When polar orthorhombic (Pca21) ZrO2 with La on 6.25% of the cation sites and compensating vacancies on 1.56% of the O sites ((111) film at -2% biaxial strain, one quasi-random Zr30La2O63 cell, single domain, axis 1 the long one and 3 along the polarization as counted from fluorite) is calculated with r2SCAN (remark: not checked against measurements), the stiffness coefficient C44 is 78 GPa, the stiffness coefficient C55 is 71 GPa and the stiffness coefficient C66 is 103 GPa. We ran transition-state theory with Eckart tunneling on CCSD(T)//ωB97X-D3(BJ) on the gas-phase oxidative addition RhCl(CO)2 + SiH4 → RhH(SiH3)Cl(CO)2 (remark: the same calculation in ωB97M-V missed its lab check on rates; in ωB97M-V at 300 °C it's limited by collisions, so only an upper bound; a lower saddle may exist; overstated, as the saddle lies below the reactants; may be far slower at low pressure; its basis overbinds saddles with such heavy atoms, so the barrier is probably too low) and found that its base-10 logarithm of the limiting high-pressure rate constant k∞ in cm³ molecule⁻¹ s⁻¹ at 100 °C is -9.4, its base-10 logarithm of the limiting high-pressure rate constant k∞ in cm³ molecule⁻¹ s⁻¹ at 200 °C is -9.3, its base-10 logarithm of the limiting high-pressure rate constant k∞ in cm³ molecule⁻¹ s⁻¹ at 300 °C is -9.3 and its base-10 logarithm of the limiting high-pressure rate constant k∞ in cm³ molecule⁻¹ s⁻¹ at 400 °C is -9.3. When ZrRhP in Pnma, #62 (structure optimized with r2SCAN, axes chosen so that c > a > b) is calculated with PBEsol, the specific Sharvin conductance, (111) plane is 0.0573 ×10¹⁵ S/m². We ran r²SCAN+rVV10 on the reaction C4H11O2Si* + H* → C4H10 + H2O2Si* at a full inhibitor layer of butyltrihydroxysilane (bound by Si(nBu)(OH)3 + H* → SiC4H11O2* + H2O; 2.8 per nm²) on amorphous SiO2 surface bearing 4.1 OH groups per nm² (1.45 nm² surface unit cell) (remark: this method missed its lab check on layers' densities and losses; a higher saddle may lie on the way; one patch of a glass that a learned potential made; the slab has a lower form) and found that its barrier height is 2.48 eV. When a Zn atom (bonded to 4 O; 3.38 Å from the defect) at interstitial H (charge -1; as H on metal; nearest metals Zn at 1.6 Å, Zn at 1.8 Å, Ga at 3.0 Å, Zn at 3.4 Å and Zn at 3.4 Å) in melt-quenched amorphous InGaZnO4 (quench rate 3 K/ps) is calculated with r2SCAN (remark: not checked against measurements; a learned potential made the glass; usually not the lowest form at this charge; includes a lasting rearrangement of the glass; without the cell's charged background, about 0.2 eV higher per unit of positive charge; with the core hole its sign may differ), the ΔEB(Zn 1s, initial state) with respect to the pristine-film Zn average is 0.34 eV and the Zn 1s binding energy shift without final-state effects, relative to the same atom in the absence of the defect is 0.08 eV. When an isolated neutral Na–Mo atom pair (lowest-energy state found, zero impact parameter, as a function of c.m. collision energy) is calculated with scalar-relativistic ωB97M-V (remark: not checked against measurements), the distance of closest approach at 1 eV is 2.091 Å, the distance of closest approach at 3 eV is 1.870 Å, the distance of closest approach at 10 eV is 1.555 Å, the distance of closest approach at 30 eV is 1.264 Å, the distance of closest approach at 100 eV is 0.955 Å and the distance of closest approach at 300 eV is 0.700 Å. We ran r2SCAN on an O atom (bonded to 3 In and 1 Ga; 3.36 Å from the defect) at an O vacancy (charge 0; the missing O was bonded to 3 In and 1 Zn; nearest metals Zn at 1.8 Å, In at 1.9 Å, In at 2.1 Å, In at 2.2 Å and In at 3.6 Å) in amorphous In-Ga-Zn oxide (In:Ga:Zn = 2:1:1) (remark: such values missed their lab check; a learned potential made the glass; includes a lasting rearrangement of the glass) and found that its C_Q (e²qQ/h) of ¹⁷O is -2.77 MHz and its ηQ is 0.59. When a single Mo adatom on fcc Co(100) is calculated with r²SCAN+rVV10 (remark: this method missed its lab check on metal adatoms), the adsorption energy relative to the free atom (negative = bound) is -2.984 eV. We ran LAK on r²SCAN geometries on an In atom (bonded to 5 O; to 6 O without the defect; 3.18 Å from the defect) at interstitial H (charge -1; as H on metal; nearest metals Zn at 1.7 Å, In at 2.1 Å, Ga at 2.2 Å, In at 3.2 Å and In at 3.7 Å) in In-Ga-Zn oxide (amorphous, 4:1:1 metal atomic ratio) (remark: such values missed their lab check, which had only other elements; a learned potential made the glass; usually not the lowest form at this charge; includes a lasting rearrangement of the glass) and found that its nuclear quadrupole interaction constant C_Q(¹¹⁵In) is 198 MHz. We ran r²SCAN+rVV10//rev-vdW-DF2 on the reaction acac* → CH3C(CH)O* + CH3CO* on Al/Rh-terminated RhAl(110) (acac: acetylacetonate) (remark: the same calculation in rev-vdW-DF2 missed its lab check) and found that its ETS − EIS, with the adsorbed reactant as initial state is 0.63 eV. We ran r²SCAN ΔSCF on r²SCAN+rVV10 geometries on a surface Co atom (bonded to 6 Si, and to C and Al of the adsorbate; 0.1 Å below the adsorbate-free surface's top heavy atom) beside intact adsorbed AlMe3 on clean Si-Co-Si trilayer-terminated CoSi2(111) (adsorbed at a surface density of 0.91 × 10¹⁴ per cm²) (remark: its lab check passed, but had no case like this; its calibration, in a metal, may not carry over; at best metastable, as a reacted form is lower) and found that its EB(Co 2p3/2) (EF = 0, calibrated to one experimental line) is 778.38 eV. When TiO2 (rutile) ((100) film at +3% biaxial strain, space group Pnn2, the ideal rutile cell's axes) is calculated with PBEsol (remark: not checked against measurements; the cell is polar, so this may be a frozen ferroelectric's response; undoped rutile TiO2 comes out much too soft), the ionic polarization P_ion (nominal charges) is 31.1 μC/cm2. When one Ag atom on free-standing monolayer h-BN with a six-atom hole (one ring) whose 6 rim atoms each carry one H is calculated with HSE06+rVV10 on r²SCAN+rVV10 geometries (remark: not checked against measurements), the out-of-plane migration barrier through the layer from the landing site is 1.06 eV. When one impact of a neutral 25 eV Ar atom on Mo(110), with half a layer of O in threefold hollows (2×1) (incident along the normal, aimed at a point 0.1 Å from the highest Mo atom, on a line that passes 1.77 Å from O 1.1 Å above the top and 1.78 Å from O 1.1 Å above the top, slab at 0 K, depths below the host's highest atom, negative above it) is calculated with r²SCAN molecular dynamics (remark: one trajectory, not a mean), the PE gain (t = 41.1 fs) is 5.10 eV, the PE gain (t = 51.9 fs) is 8.31 eV, the PE gain (t = 62.2 fs) is 9.78 eV, the PE gain (t = 72.6 fs) is 8.57 eV, the PE gain (t = 93.2 fs) is 11.48 eV and the PE gain (t = 103.5 fs) is 11.53 eV. We ran HSE06 on V_In in cubic In2O3 (charge +1, spin 1, on the In site with 6 O at a mean 2.19 Å, about C1 symmetry, nucleus: In with 6 O at 2.13 to 2.20 Å, 2.17 Å from the atom with the most spin) (remark: a lower, rearranged state exists; the state is in doubt; the isotropic part lacks core polarization) and found that its principal ¹¹⁵In hyperfine coupling constant of smallest magnitude is -59.0 MHz, its A(¹¹⁵In) principal value (second largest in magnitude) is -60.0 MHz and its ¹¹⁵In hyperfine A-tensor eigenvalue with the largest absolute value is -60.7 MHz. When O_i in GaN (charge -1, spin 1/2, about Cs symmetry, nucleus: Ga with 4 N at 1.83 to 1.97 Å, 1.83 Å from the atom with the most spin) is calculated with PBEsol on HSE06 geometries (remark: this charge is never the stable one; the sign means little, as η is near 1), the ⁶⁹Ga quadrupole coupling constant is -23.2 MHz.